Calculated properties

beta-silicon nitride, interstitial Si (Si_i), charge +1, spin 1/2, about S6 symmetry, nucleus: N with 3 Si at 1.73 to 1.74 Å, 3.25 Å from the atom with the most spin, mean of 6 alike; DD-PBE0 on HSE06 geometries; a_iso(¹⁴N): 2.34 MHz; ¹⁴N anisotropic hyperfine constant b (A∥ = a + 2b): 0.76 MHz; ¹⁴N NQCC: -2.36 MHz; Voronoi spin population of the atom: 0.022 electrons
the reaction Pt(CH3)2(CO)2* → Pt(CH2)(CH3)(CO)2* + H* on Si-terminated PtSi(011) (axes b < a < c); rev-vdW-DF2 (remark: the barrier may be too low, as DFT didn't follow the whole path; it probably has a faster way to split); TS C···H distance (bond cleavage): 1.61 angstrom; transition-state imaginary-mode wavenumber with immobile slab atoms, sign dropped: 871 cm⁻¹; net QTAIM charge on the adsorbate in the transition state: -1.10 e; E_ZPE(TS) − E_ZPE(IS): -0.09 eV
bare (100) face of TiN, reaction [C2H3O2]* + MoF6 → F* + [C2H3O2]MoF5* at a full inhibitor layer of acetic acid (bound by AcOH → C2H3O2* + ½ H2; 5.6 per nm²), 1.78 nm² supercell, gas pressure 10 Pa; transition-state theory on r²SCAN+rVV10 (remark: not checked against measurements; each molecule is taken to wait as the bound ion; from a constrained structure, not a true saddle; the adsorbed precursor is ionized, so this holds only at about one per cell; the product can fall back, so it assumes a further step that takes 1 s; with estimated vibrations); lg(r_net / s⁻¹) per site, competing pathways excluded, T = 250 °C: -2.2; lg(r_net / s⁻¹) per site, competing pathways excluded, T = 400 °C: -2.1; lg(r_net / s⁻¹) per site, competing pathways excluded, T = 550 °C: -2.8
bare W(110), reaction HfCp(NMe2)3 → C11H22HfN3* + H* (by C-H scission; HfCp(NMe2)3 = (cyclopentadienyl)tris(dimethylamido)hafnium) at a full inhibitor layer of butanal (bound by butanal → C4H7O* + ½ H2; 4.0 per nm²), 1.48 nm² cell; rev-vdW-DF2//r²SCAN+rVV10 (remark: not checked against measurements); transition-state energy relative to the separated reactants: 1.55 eV; Ea from the adsorbed state: 2.11 eV; transition-state energy difference between the inhibited and uninhibited surfaces (inhibited − uninhibited, each at its best site): 4.22 eV
antipolar Pbca-HfO2 with 6.25% of the host cations replaced by aluminum and 1.56% of the oxygen sites left vacant to compensate, lattice-matched to the polar phase's (001) plane under +3% biaxial strain, own minimum-energy orientation, cation disorder from a single Hf30Al2O63 SQS; r²SCAN+rVV10 (remark: not checked against measurements); shortest cell edge in the pseudocubic setting: 4.861 angstrom; middle pseudocubic lattice parameter: 5.148 angstrom; maximum pseudocubic lattice parameter: 5.379 angstrom
hydroxylated monoclinic ZrO2(-111) surface (4.5 bridging OH/nm²), F atom (bonded to Zr of the surface; F-surface Zr 1.99 Å; one of 2 alike) of reacted NF3 (split into NO (with O from the slab, with no bond to the surface) and 3 × F (on Zr)), adsorbed at an areal density of 0.75/nm²; r²SCAN ΔSCF on r²SCAN+rVV10 geometries (remark: its lab check passed, but had no case like this; other products may be lower); F 1s binding energy (referenced to the vacuum level of the adsorbate-free surface, calibrated to one measured line): 688.52 eV
low-density amorphous structure of InGaZnO4 at 5.53 grams per cubic centimetre, In atom (with a share of the trapped electrons; neighbours O at 2.07, 2.17, 2.25 and 2.40 Å; nearest metal In at 2.92 Å; 3.01 Å from the defect) at interstitial H (charge -1; as a hydroxyl; nearest metals In at 2.5 Å, In at 2.7 Å, Zn at 2.7 Å, In at 2.7 Å and In at 2.9 Å); r²SCAN (remark: not checked against measurements; a learned potential made the glass; metals trap two of the electrons, and in HSE06 such forms are almost never as stable as charge +1; includes a lasting rearrangement of the glass; without the cell's charged background, about 0.2 eV higher per unit of positive charge; with the core hole its sign may differ); In 1s binding energy shift in the initial-state approximation, relative to the In mean in the pristine film: 0.33 eV; initial-state indium 1s core-electron binding energy minus that of the same atom without the defect: 0.19 eV
fcc Ir(111) / ~10 Å melt-quenched W2C / fcc Ir(111) junction, lowest-energy of 3 small samples, listed bottom to top, close-packed rows parallel, both leads aligned; r²SCAN + Landauer transport (remark: this method missed its lab check on sharp joins of pure metals; a learned potential made the glass); specific resistance (resistance × area): 2.86 fΩ m²; mean electron reflectivity: 84.5 %; G/A (Landauer): 0.2958 ×10¹⁵ S/m²
free pair of neutral strontium and rhenium atoms, lowest-energy electronic solution found, head-on encounter, energy as ECM; scalar-relativistic MP2 (remark: not checked against measurements; lacks spin-orbit coupling, which matters here; far from CCSD(T), as second order isn't enough); r_min(E = 10 eV): 1.665 angstrom
Ir(111) (clean surface), N atom (in C2H6N; bonded to 2 C, and to 2 Ir of the surface) of the adsorbed product of the step SiMe3* → SiMe2* + Me* (earlier: SiMe3(NMe2) dissociates at its bond to NMe2), adsorbed at an areal density of 0.98/nm²; RPBE ΔSCF on r²SCAN+rVV10 geometries (remark: its lab check passed, but had no case like this; the product may have lower forms); Fermi-referenced N 1s XPS binding energy calibrated to a single measured peak: 398.75 eV
a-Ta2O5 (4.7 OH/nm²), MoO2Cl2 adsorbed, 1.27 nm² supercell, gas pressure 10 Pa; transition-state theory on ωB97M-V//r²SCAN+rVV10 (remark: not checked against measurements; includes a surface proton's move; one patch of a glass that a learned potential made; the slab has a lower form); log10 θ_mol,eq (fractional, non-reactive) at 250 °C: -0.1
a vacancy of Ta in amorphous Ta36Si14N50, mean over sites; PBEsol on r²SCAN geometries (remark: not checked against measurements; a learned potential made the glass; only 1 site gave a value; sites were chosen for an easy hop of the host's atom); E_form with bulk Ta as the reference: 2.56 eV
the gas-phase dissociative ionization e⁻ + Co(CO)(NO)(PF3) → Co(NO)(PF3) + CO⁺ + 2 e⁻; ωB97M-V//ωB97X-D3(BJ) (remark: not checked against measurements; spin-contaminated); 0 K thermochemical threshold energy: 15.55 eV
Ru (ruthenium) (space group #225), Pd_Ru at the (111) CTB; PBEsol on r²SCAN geometries (remark: not checked against measurements; the reference site may not be converged); ΔE_seg (site adjacent to the fault plane, nearest position, negative = segregation favored): 0.246 eV; segregation energy at the lowest-energy site near the fault (negative = bound): -0.063 eV
V_O with added N near the a-Al2O3/a-InGa3Zn2O8 interface, z = 0.4 Å into amorphous Al2O3, with z = 0 at interface 2; r²SCAN (remark: one site in one model; one charge is only metastable; includes a wider rearrangement of the stack; the same calculation in HSE06 missed its lab check); (+1/0) charge transition level above the VBM of amorphous InGa3Zn2O8: 2.22 eV
hydrogen-covered silicon (001)-2×1 surface with its in-plane lattice parameter changed by −1.5%, reaction C (second layer) + Si (top layer) → C (top layer) + Si (second layer) (direct exchange between the top two layers; the two bonded atoms swap places directly, with no adatom or vacancy to help), surface cell area 2.29 nm²; r²SCAN+rVV10; change in the calculated reaction energy on including ZPE: 0.08 eV